## monoclinic TaNb4Ru5 (space group P2/m), uniaxial strain ε = +1.6% along [001]
r²SCAN results
density of states within about 0.2 eV of the Fermi level: 0.614 states/eV per atom
uniaxial stress, positive in tension: 3.705 GPa

## monoclinic ZrHf3SSe7 (space group Cm)
rev-vdW-DF2 results
volume: 24.6 Å³/atom